crystal  symmetry  method  remark  electron effective mass m* [m_0]
Cs2SN2  R-3m  MS-PBEl  -  1.49
Li$_{2}$TiO$_{3}$  Imm2, no. 44  r2SCAN  doubtful  1.03
KMg2InSe2S2  Fmm2  HSE06  -  0.25
Sr$_{2}$ZrSnO$_{6}$  Pm, no. 6  HSE06  -  0.51
Y3Ga2InN6  C2/m  PBEsol  doubtful: the gap is so narrow that the bands may be inverted  0.09
MgIn$_{2}$GeO$_{6}$  R$\bar{3}$, no. 148  r2SCAN  -  0.26
Cu$_{2}$HgSiS$_{4}$  Pc, no. 7  PBEsol  -  0.14
Li2BaSnTe2Se2  Fmm2  PBEsol  -  0.36
La2Sc2InN5  R3m  r2SCAN  -  0.48
Cs$_{3}$AgO  P6$_{3}$/mmc, no. 194  r2SCAN  doubtful  0.65
half-Heusler NbIrGe  F-43m  r²SCAN+SOC  -  0.25
K$_{2}$NbSbO$_{6}$  Fm$\bar{3}$m, no. 225  PBEsol  -  0.35
CdZn$_{3}$O$_{4}$  Pmm2, no. 25  r2SCAN  -  0.13
GeSn$_{3}$S$_{7}$Se  P3m1, no. 156  HSE06  -  0.53
Ba$_{2}$AuP  Fm$\bar{3}$m, no. 225  WC  -  0.14
BeO$_{2}$  Pa$\bar{3}$, no. 205  r2SCAN  -  1.71